First-principles data

Formula, Symmetry, System, Method, Remark, Result
Sr2SiPtO6, I4/m, -, GGA-PBEsol, -, G_Hill 70.27 GPa; modulus of elasticity (Hill average) 187.6 GPa; c11 327.2 GPa; c12 120.7 GPa; c13 146.1 GPa
Ba₂In₂O₅ (barium indate), "P2₁/c, #14", -, SevenNet-l3i5 (machine-learned potential), -, G_Hill 10.92 GPa; modulus of elasticity (Hill average) 30.47 GPa; Poisson's ratio (Hill) 0.395; vL (polycrystal) 3.719 km/s; aggregate shear-wave velocity VS 1.551 km/s; elastic Debye temperature θD 181.8 K
TiPdSi₂, "Pmmm, #47", -, PET-OMat-S (machine-learned potential), -, G_Hill 29.34 GPa; modulus of elasticity (Hill average) 82.35 GPa; Poisson's ratio (Hill) 0.404; vL (polycrystal) 5.446 km/s; aggregate shear-wave velocity VS 2.189 km/s; elastic Debye temperature θD 304.3 K
NbMoCr₂N₂, "P4mm, #99", -, SevenNet-l3i5 (machine-learned potential), -, G_Hill 60.79 GPa; modulus of elasticity (Hill average) 164.7 GPa; c11 305.5 GPa; c12 217.3 GPa; c13 121.3 GPa; c33 227.4 GPa
Cu₄Ni, "I4/mmm, #139", -, EAM (force field), -, G_Hill 57.44 GPa; modulus of elasticity (Hill average) 150.7 GPa; c11 236.2 GPa; c12 57.19 GPa; c13 111.3 GPa; c33 168.8 GPa
PtAgRu₆, "P2/m, #10", -, MACE-MPA-0 (machine-learned potential), -, G_Hill 134.9 GPa; modulus of elasticity (Hill average) 342.9 GPa; Poisson's ratio (Hill) 0.271; vL (polycrystal) 5.737 km/s; aggregate shear-wave velocity VS 3.218 km/s; elastic Debye temperature θD 437.4 K
FePtNi₄, "Cmmm, #65", -, EAM (force field), -, G_Hill 65.25 GPa; modulus of elasticity (Hill average) 175.5 GPa; Poisson's ratio (Hill) 0.345; vL (polycrystal) 4.816 km/s; aggregate shear-wave velocity VS 2.342 km/s; elastic Debye temperature θD 349.1 K
TiSn₂PtSe₈, "P2/m, #10", -, PET-OMat-S+D3(BJ) (machine-learned potential), doubtful: it relaxed to a cell whose proportions differ from the given one's by over 8%, G_Hill 20.08 GPa; modulus of elasticity (Hill average) 52.09 GPa; Poisson's ratio (Hill) 0.297
ordered Cs₂MgSn₀.₅Si₀.₅, "Amm2, #38", -, GGA-PBEsol, -, G_Hill 5.45 GPa; modulus of elasticity (Hill average) 14.25 GPa; Poisson's ratio (Hill) 0.307; vL (polycrystal) 2.359 km/s; aggregate shear-wave velocity VS 1.245 km/s
ZrTa₃C₄, "C2/m, #12", -, PET-OMAD-S (machine-learned potential), -, G_Hill 156.3 GPa; modulus of elasticity (Hill average) 396.2 GPa; Poisson's ratio (Hill) 0.267; vL (polycrystal) 6.268 km/s; aggregate shear-wave velocity VS 3.533 km/s; elastic Debye temperature θD 521.3 K
YGeTaO₆, "P3̄1c, #163", -, r²SCAN, -, G_Hill 79.76 GPa; modulus of elasticity (Hill average) 207.4 GPa; c11 331.9 GPa; c12 152.8 GPa; c13 110.8 GPa
CeIrAl4Ga2, P4/mmm, -, PET-OMat-S (machine-learned potential), -, G_Hill 52.72 GPa; modulus of elasticity (Hill average) 132.1 GPa; c11 158.8 GPa; c12 50.40 GPa; c13 60.25 GPa; c33 140.7 GPa
Cs2TiClBr5, I4mm, -, GGA-PBEsol, -, G_Hill 6.30 GPa; modulus of elasticity (Hill average) 16.02 GPa; c11 20.95 GPa; c12 5.17 GPa; c13 8.76 GPa
Ni2Ru7, Immm, -, PET-OMat-S (machine-learned potential), -, G_Hill 141.9 GPa; modulus of elasticity (Hill average) 361.8 GPa; Poisson's ratio (Hill) 0.275; vL (polycrystal) 6.304 km/s; aggregate shear-wave velocity VS 3.512 km/s; elastic Debye temperature θD 492.2 K
HfTa₂CrC₃, "R3m, #160", -, PET-OMat-S (machine-learned potential), -, G_Hill 113.8 GPa; modulus of elasticity (Hill average) 287.9 GPa; c11 404.9 GPa; c12 107.4 GPa; c13 118.5 GPa; c33 341.4 GPa
C6H12N2O4Sn, C2/c, -, r²SCAN+rVV10, -, G_Hill 4.10 GPa; modulus of elasticity (Hill average) 10.86 GPa; Poisson's ratio (Hill) 0.324
ordered TiFeRhGa₀.₅Al₀.₅, "P4̄m2, #115", -, PET-OMat-S+D3(BJ) (machine-learned potential), -, G_Hill 117.4 GPa; modulus of elasticity (Hill average) 296.0 GPa; c11 362.9 GPa; c12 127.2 GPa; c13 128.8 GPa; c33 361.5 GPa
CSe₂ (carbon diselenide), "P4₂/mnm, #136", initialized in the P42/mnm phase, rVV10, -, G_Hill 2.17 GPa; modulus of elasticity (Hill average) 5.97 GPa; energy difference ΔE with respect to the Pbcn phase 13.47 meV/atom; Poisson's ratio (Hill) 0.376
NbZn2, I4/mmm, -, PET-OMat-S (machine-learned potential), -, G_Hill 58.48 GPa; modulus of elasticity (Hill average) 150.5 GPa; Poisson's ratio (Hill) 0.287; vL (polycrystal) 4.979 km/s; aggregate shear-wave velocity VS 2.722 km/s; elastic Debye temperature θD 361.0 K
ScSCl, "R3m, #160", -, r²SCAN+D3(BJ), -, G_Hill 7.27 GPa; modulus of elasticity (Hill average) 19.60 GPa; c11 44.30 GPa; c12 22.51 GPa; c13 12.47 GPa
TiPtPb, "F4̄3m, #216", -, vdW-DF3-opt2, -, G_Hill 43.52 GPa; modulus of elasticity (Hill average) 117.5 GPa; c11 180.0 GPa; c12 106.2 GPa; c44 48.59 GPa
Zr4O2SbS, P-6m2, -, SevenNet-l3i5 (machine-learned potential), doubtful: it relaxed to a cell whose proportions differ from the given one's by over 8%, G_Hill 42.08 GPa; modulus of elasticity (Hill average) 116.4 GPa; c11 213.0 GPa; c12 113.6 GPa; c13 162.9 GPa; c33 215.7 GPa
VFeCoNi, "Pmmm, #47", -, SevenNet-l3i5 (machine-learned potential), -, G_Hill 88.83 GPa; modulus of elasticity (Hill average) 235.9 GPa; Poisson's ratio (Hill) 0.328; vL (polycrystal) 6.447 km/s; aggregate shear-wave velocity VS 3.262 km/s; elastic Debye temperature θD 487.2 K
Ru4NiCu5, P3m1, -, MACE-MPA-0 (machine-learned potential), -, G_Hill 78.32 GPa; modulus of elasticity (Hill average) 206.4 GPa; c11 316.0 GPa; c12 154.6 GPa; c13 115.5 GPa; c33 302.6 GPa